[HSE06] monoclinic HfO2 [P21/c], Mg on Hf's site next to S on O's site, charge -1, spin 1/2, on the O site with 3 Hf at a mean 2.08 Å, about C1 symmetry, nucleus: O with 2 Hf at 2.05 Å, 1 Mg at 2.21 Å and 1 S at 2.31 Å, 2.31 Å from the atom with the most spin (remark: this charge is never the stable one): atomic p spin population ρp (PAW sphere) = 0.290 electrons
[HSE06] HfZrO4 [Pc], N on O's site next to Si on Hf's site, polar orthorhombic phase, Hf and Zr in alternate (001) planes, charge 0, spin 1/2, on the O site with 2 Hf and 1 Zr at a mean 2.11 Å, about C1 symmetry, nucleus: O with 1 Si at 1.98 Å, 2 Zr at 2.15 to 2.31 Å and 1 Hf at 2.18 Å, 2.64 Å from the atom with the most spin (remark: this charge is never the stable one): atomic p spin population ρp (PAW sphere) = 0.018 electrons